Computed values

the reaction CH2CHCH(CH2)O* + O* → CH2CCH(CH2)O* + OH* on Rh(100); optB88-vdW//rev-vdW-DF2 (remark: not checked against measurements); ΔE$_{rxn}$ (species adsorbed separately) 0.24 eV
hydroxylated In$_{2}$O$_{3}$ (bixbyite) (111), 3.4 bridging OH/nm^2, reaction OH* + HCOOH → O2CH* + H2O (surface group's replacement), 1.78 nm² slab cell; HSE06-D3(BJ)//r2SCAN+rVV10 (remark: not checked against measurements); reaction energy from separated reactants to separated products, best site found -1.03 eV
Si$_{3}$H$_{8}$(ads) → SiH$_{3}$SiH$_{2}$(ads) + SiH$_{3}$(ads) on iPr-dad-precovered Co/Si-terminated CoSi(100) (0.6 iPr-dad per nm²), 1.56 nm² cell, iPr-dad: 1,4-diisopropyl-1,4-diazabutadiene; optB88-vdW//rev-vdW-DF2 (remark: not checked against measurements; an adsorbate has partly split; an adsorbed state may be short-lived; it may split as it lands); ΔE$_{rxn}$ (species adsorbed separately) -0.50 eV
Si(111), with one F on each top Si atom, etch step (*Si)3SiF + Br(g) → (*Si)2SiBrF + *Si• (Br• breaking the Si-Si back bond), 1.15 nm² cell; RPBE//r2SCAN+rVV10 (remark: not checked against measurements; its electronic state is in doubt; without the halogen atom's spin-orbit coupling); reaction energy ΔE$_{r}$ from the isolated reactants to the product -0.49 eV
reaction Hf(MeCp)2(NH3)* → Hf(MeCp)(NH3)* + (MeCp)* on Hf/N-terminated HfN(100); optB88-vdW//rev-vdW-DF2 (remark: this method puts whole depositions too far uphill); ΔE$_{rxn}$ (species adsorbed separately) -0.68 eV
elementary step Al(CH$_{2}$CHCH$_{2}$)(CH$_{3}$)* + * → Al(CH$_{3}$)* + CH$_{2}$CHCH$_{2}$* on Al-terminated Ni$_{2}$Al$_{3}$(10$\bar{1}$1); rev-vdW-DF2 (remark: this method puts whole depositions too far uphill); ΔE$_{rxn}$ (species adsorbed separately) -0.65 eV
the reaction CH2NC* → CH2* + CN* on Si/Ti-terminated C54-TiSi2(131) (axes a < b < c); r2SCAN+rVV10//rev-vdW-DF2 (remark: not checked against measurements); ΔE$_{rxn}$ (species adsorbed separately) -0.95 eV
the reaction ZrBr* + H* → Zr* + HBr* on Al-terminated D023-ZrAl3(110); RPBE//rev-vdW-DF2 (remark: this method puts whole depositions too far uphill); ΔE$_{rxn}$ (species adsorbed separately) 2.61 eV
BH$_{3}$* → BH$_{2}$* + H* on Ru(0001) already carrying 6.9 × 10¹⁴ Cl adatoms/cm², simulation cell of 1.02 nm² in the surface plane; optB88-vdW//rev-vdW-DF2 (remark: not checked against measurements); ΔE$_{rxn}$ (species adsorbed separately) -0.26 eV
CH$_{2}$CO* → CH$_{2}$C* + O* on Ir(100); optB88-vdW//rev-vdW-DF2 (remark: not checked against measurements); ΔE$_{rxn}$ (species adsorbed separately) 0.21 eV
reaction Al(CH3)2* + RuF5* → Al(CH3)2F* + RuF4* on the Al/Ru-terminated RuAl(110) surface; optB88-vdW//rev-vdW-DF2 (remark: this method puts whole depositions too far uphill); ΔE$_{rxn}$ (species adsorbed separately) -1.66 eV
H-terminated 4H-SiC(000$\bar{1}$) with bilayer steps, reaction H(g) + H* → H2(g) (abstraction by a radical) at a surface Si atom at a step's edge, 2.62 nm² slab cell; ωB97M-V//r2SCAN+rVV10 with a CCSD(T) cluster correction (remark: not checked against measurements); E$_{rxn}$ (separated products vs. separated reactants) -0.62 eV; reaction energy ΔE, separated reactants → adsorbed products (before desorption) -0.70 eV; energy cost of desorbing the gaseous product from the surface 0.08 eV